DFT results

formula	symmetry	case	theory	remark	result
B4PAsSb2	I-42m	-1.5% biaxial strain in the (001) plane	DFT (r2SCAN)	-	length of lattice vector a 4.872 Å; c-axis length 10.05 Å; calculated density 5.466 g/cm^3; average nearest-neighbor distance 2.061 Å; shortest Sb nearest-neighbour distance 2.219 Å; maximum distance from Sb to its first-shell neighbors 2.219 Å
CsClF6	R-3m	-2% uniaxial strain along [11-20]	DFT (r2SCAN)	doubtful: two programs disagree under PBEsol	length of lattice vector a 5.730 Å; c-axis length 15.24 Å